Computed values

r²SCAN+rVV10 gives ordered Sr₀.₅Ca₀.₅S (space group P4/nmm) a highest phonon frequency ω_max of 344 1/cm, a highest Γ-point LO phonon wavenumber of 344 1/cm, an average phonon frequency ⟨ω⟩ of 181 1/cm, a Debye temperature from the mean phonon frequency of 347 K, a maximum phonon gap of 0 1/cm and a zero-point energy of 33.6 meV/atom.
r2SCAN meta-GGA gives CuBS₂ (space group P2₁) a highest phonon frequency ω_max of 902 1/cm, a highest Γ-point LO phonon wavenumber of 902 1/cm, an average phonon frequency ⟨ω⟩ of 327 1/cm, a Debye temperature from the mean phonon frequency of 628 K, a maximum phonon gap of 247 1/cm and a zero-point energy of 60.8 meV/atom.
r2SCAN meta-GGA predicts that Au₂CaO₄ (space group I4₁/a) has a highest phonon frequency ω_max of 675 1/cm, a highest Γ-point LO phonon wavenumber of 675 1/cm, an average phonon frequency ⟨ω⟩ of 337 1/cm, a Debye temperature from the mean phonon frequency of 647 K, a maximum phonon gap of 72 1/cm and a zero-point energy of 62.7 meV/atom.
r²SCAN+U gives CrInTeO₆ (space group P3̄1c) a highest phonon frequency ω_max of 742 1/cm, an average phonon frequency ⟨ω⟩ of 407 1/cm, a Debye temperature from the mean phonon frequency of 780 K, a maximum phonon gap of 79 1/cm, a zero-point energy of 75.6 meV/atom and a mass-specific isochoric heat capacity at 298 K of 0.412 J/g·K.
r2SCAN meta-GGA gives CuCs₂F₄ (space group Cmce) a highest phonon frequency ω_max of 481 1/cm, a highest Γ-point LO phonon wavenumber of 481 1/cm, an average phonon frequency ⟨ω⟩ of 187 1/cm, a Debye temperature from the mean phonon frequency of 358 K, a maximum phonon gap of 92 1/cm and a zero-point energy of 34.7 meV/atom.
r2SCAN meta-GGA predicts that FeAg₂GeSe₄ (space group Pmn2₁) has a highest phonon frequency ω_max of 277 1/cm, a highest Γ-point LO phonon wavenumber of 275 1/cm, an average phonon frequency ⟨ω⟩ of 136 1/cm, a Debye temperature from the mean phonon frequency of 260 K, a maximum phonon gap of 20 1/cm and a zero-point energy of 25.2 meV/atom.
r2SCAN meta-GGA gives Fe2P (space group P-62m) a highest phonon frequency ω_max of 468 1/cm, an average phonon frequency ⟨ω⟩ of 253 1/cm, a Debye temperature from the mean phonon frequency of 486 K, a maximum phonon gap of 13 1/cm, a zero-point energy of 47.1 meV/atom and a mass-specific isochoric heat capacity at 298 K of 0.457 J/g·K.
r2SCAN meta-GGA predicts that CrNbSi (space group P6̄2m) has a highest phonon frequency ω_max of 478 1/cm, an average phonon frequency ⟨ω⟩ of 255 1/cm, a Debye temperature from the mean phonon frequency of 489 K, a maximum phonon gap of 59 1/cm, a zero-point energy of 47.4 meV/atom and a mass-specific isochoric heat capacity at 298 K of 0.377 J/g·K.
r2SCAN meta-GGA predicts that PtCdSr₃O₆ (space group R3̄c) has a highest phonon frequency ω_max of 608 1/cm, a highest Γ-point LO phonon wavenumber of 608 1/cm, an average phonon frequency ⟨ω⟩ of 281 1/cm, a Debye temperature from the mean phonon frequency of 540 K, a maximum phonon gap of 21 1/cm and a zero-point energy of 52.3 meV/atom.
r²SCAN+rVV10 predicts that SmNa₃Br₆ (space group R3̄) has a highest phonon frequency ω_max of 214 1/cm, a highest Γ-point LO phonon wavenumber of 214 1/cm, an average phonon frequency ⟨ω⟩ of 108 1/cm, a Debye temperature from the mean phonon frequency of 207 K, a maximum phonon gap of 33 1/cm and a zero-point energy of 20.1 meV/atom.
r²SCAN+rVV10 predicts that GeSe (space group R3̄m) (remark: may be too low, without LO-TO splitting) has a highest phonon frequency ω_max of 259 1/cm.
r2SCAN meta-GGA predicts that L12 Co₃V has a highest phonon frequency ω_max of 282 1/cm, an average phonon frequency ⟨ω⟩ of 205 1/cm, a Debye temperature from the mean phonon frequency of 393 K, a maximum phonon gap of 0 1/cm, a zero-point energy of 38.1 meV/atom and a mass-specific isochoric heat capacity at 298 K of 0.403 J/g·K.
r2SCAN meta-GGA predicts that In₁₁Ni₆La₅ (space group Cmmm) has a highest phonon frequency ω_max of 218 1/cm, an average phonon frequency ⟨ω⟩ of 116 1/cm, a Debye temperature from the mean phonon frequency of 223 K, a maximum phonon gap of 9 1/cm, a zero-point energy of 21.6 meV/atom and a mass-specific isochoric heat capacity at 298 K of 0.231 J/g·K.
r²SCAN+U predicts that VSbP₂O₈ (space group P2₁/m) has a highest phonon frequency ω_max of 1295 1/cm, a highest Γ-point LO phonon wavenumber of 1293 1/cm, an average phonon frequency ⟨ω⟩ of 478 1/cm, a Debye temperature from the mean phonon frequency of 917 K, a maximum phonon gap of 175 1/cm and a zero-point energy of 88.9 meV/atom.
r2SCAN meta-GGA gives IrMnTiGe (space group F4̄3m) a highest phonon frequency ω_max of 356 1/cm, a highest Γ-point LO phonon wavenumber of 346 1/cm, an average phonon frequency ⟨ω⟩ of 210 1/cm, a Debye temperature from the mean phonon frequency of 402 K, a maximum phonon gap of 21 1/cm and a zero-point energy of 39.0 meV/atom.
r2SCAN meta-GGA predicts that KH₃F₄ (space group R3̄c) has a highest phonon frequency ω_max of 3193 1/cm, an average phonon frequency ⟨ω⟩ of 714 1/cm, a Debye temperature from the mean phonon frequency of 1370 K, a maximum phonon gap of 1752 1/cm, a zero-point energy of 132.8 meV/atom and a mass-specific isochoric heat capacity at 298 K of 1.07 J/g·K.
r2SCAN meta-GGA predicts that Ga₂NiS₄ (space group C2) has a highest phonon frequency ω_max of 400 1/cm, a highest Γ-point LO phonon wavenumber of 400 1/cm, an average phonon frequency ⟨ω⟩ of 227 1/cm, a Debye temperature from the mean phonon frequency of 436 K, a maximum phonon gap of 27 1/cm and a zero-point energy of 42.2 meV/atom.
r2SCAN meta-GGA gives YPtIn (space group P-62m) a highest phonon frequency ω_max of 185 1/cm, an average phonon frequency ⟨ω⟩ of 113 1/cm, a Debye temperature from the mean phonon frequency of 216 K, a maximum phonon gap of 0 1/cm, a zero-point energy of 20.9 meV/atom and a mass-specific isochoric heat capacity at 298 K of 0.183 J/g·K.
r2SCAN meta-GGA predicts that IrMoO6 (space group P21/c) (remark: has imaginary modes; may be too low, without LO-TO splitting) has a highest phonon frequency ω_max of 964 1/cm.
r²SCAN+U gives RuNiAgF₆ (space group P3̄1c) a highest phonon frequency ω_max of 542 1/cm, a highest Γ-point LO phonon wavenumber of 542 1/cm, an average phonon frequency ⟨ω⟩ of 258 1/cm, a Debye temperature from the mean phonon frequency of 496 K, a maximum phonon gap of 27 1/cm and a zero-point energy of 48.1 meV/atom.
r²SCAN+U predicts that BaNiF4 (space group Cmc21) has a highest phonon frequency ω_max of 522 1/cm, a highest Γ-point LO phonon wavenumber of 522 1/cm, an average phonon frequency ⟨ω⟩ of 233 1/cm, a Debye temperature from the mean phonon frequency of 446 K, a maximum phonon gap of 0 1/cm and a zero-point energy of 43.3 meV/atom.
r2SCAN meta-GGA gives Sc2AsTe (space group P63/mmc) a highest phonon frequency ω_max of 263 1/cm, an average phonon frequency ⟨ω⟩ of 170 1/cm, a Debye temperature from the mean phonon frequency of 326 K, a maximum phonon gap of 13 1/cm, a zero-point energy of 31.6 meV/atom and a mass-specific isochoric heat capacity at 298 K of 0.321 J/g·K.
r²SCAN+rVV10 gives Cs3SbO3 (space group P213) a highest phonon frequency ω_max of 672 1/cm, a highest Γ-point LO phonon wavenumber of 672 1/cm, an average phonon frequency ⟨ω⟩ of 193 1/cm, a Debye temperature from the mean phonon frequency of 371 K, a maximum phonon gap of 256 1/cm and a zero-point energy of 35.9 meV/atom.
r2SCAN meta-GGA predicts that GaPtTa (space group F4̄3m) has a highest phonon frequency ω_max of 224 1/cm, a highest Γ-point LO phonon wavenumber of 222 1/cm, an average phonon frequency ⟨ω⟩ of 159 1/cm, a Debye temperature from the mean phonon frequency of 305 K, a maximum phonon gap of 17 1/cm and a zero-point energy of 29.6 meV/atom.
r2SCAN meta-GGA gives SnMnLi₂S₄ (space group Pc) a highest phonon frequency ω_max of 407 1/cm, a highest Γ-point LO phonon wavenumber of 407 1/cm, an average phonon frequency ⟨ω⟩ of 233 1/cm, a Debye temperature from the mean phonon frequency of 448 K, a maximum phonon gap of 33 1/cm and a zero-point energy of 43.4 meV/atom.
r²SCAN+U predicts that Fe₂Ge₃O₈ (space group C2/m) has a highest phonon frequency ω_max of 784 1/cm, an average phonon frequency ⟨ω⟩ of 402 1/cm, a Debye temperature from the mean phonon frequency of 770 K, a maximum phonon gap of 13 1/cm, a zero-point energy of 74.7 meV/atom and a mass-specific isochoric heat capacity at 298 K of 0.512 J/g·K.
r2SCAN meta-GGA predicts that RhPO₄ (space group Imma) has a highest phonon frequency ω_max of 1270 1/cm, a highest Γ-point LO phonon wavenumber of 1259 1/cm, an average phonon frequency ⟨ω⟩ of 509 1/cm, a Debye temperature from the mean phonon frequency of 977 K, a maximum phonon gap of 78 1/cm and a zero-point energy of 94.7 meV/atom.
r²SCAN+rVV10 predicts that K8Bi2Se (space group Immm) has a highest phonon frequency ω_max of 165 1/cm, a highest Γ-point LO phonon wavenumber of 162 1/cm, an average phonon frequency ⟨ω⟩ of 85 1/cm, a Debye temperature from the mean phonon frequency of 163 K, a maximum phonon gap of 0 1/cm and a zero-point energy of 15.8 meV/atom.
r2SCAN meta-GGA predicts that FeVP (space group Pnma) (remark: may be too low, without LO-TO splitting) has a highest phonon frequency ω_max of 466 1/cm.
r2SCAN meta-GGA predicts that IrCs₂F₆ (space group P3̄m1) has a highest phonon frequency ω_max of 592 1/cm, an average phonon frequency ⟨ω⟩ of 216 1/cm, a Debye temperature from the mean phonon frequency of 414 K, a maximum phonon gap of 130 1/cm, a zero-point energy of 40.1 meV/atom and a mass-specific isochoric heat capacity at 298 K of 0.346 J/g·K.
r2SCAN meta-GGA gives ThCrS₃ (space group Pnma) a highest phonon frequency ω_max of 365 1/cm, a highest Γ-point LO phonon wavenumber of 365 1/cm, an average phonon frequency ⟨ω⟩ of 196 1/cm, a Debye temperature from the mean phonon frequency of 376 K, a maximum phonon gap of 0 1/cm and a zero-point energy of 36.4 meV/atom.
r2SCAN meta-GGA predicts that ZrO2 (space group Pnma) has a highest phonon frequency ω_max of 736 1/cm, a highest Γ-point LO phonon wavenumber of 736 1/cm, an average phonon frequency ⟨ω⟩ of 381 1/cm, a Debye temperature from the mean phonon frequency of 731 K, a maximum phonon gap of 0 1/cm and a zero-point energy of 70.8 meV/atom. In experiments on ZrO2 (fluorite, Fm-3m), the zone-centre LO phonon is 680 cm⁻¹.